Simulation summary

tetragonal Ni5Al (P4/mmm, tetragonal) by DFT-LDA → DOS near E_F (about ±0.2 eV) 1.215 states/eV per atom, spin polarisation near the Fermi level -23.86 %, maximum site-projected spin moment 0.409 μB